DFT results

TaNbC (P3m1); GGA-PBEsol; c<sub>13</sub> 138.9 GPa; c<sub>33</sub> 481.8 GPa; c<sub>44</sub> 103.7 GPa; direction-averaged ω<sub>p</sub> 3.000 eV; ħω_p,ab 2.905 eV; Drude plasma frequency for light polarized along c 3.182 eV
V<sub>3</sub>Sb (Pm-3n, no. 223), at the lattice parameters of Nb<sub>3</sub>Sb; LDA (remark: doubtful); DOS within ~0.2 eV of E<sub>F</sub> 0.854 states/eV per atom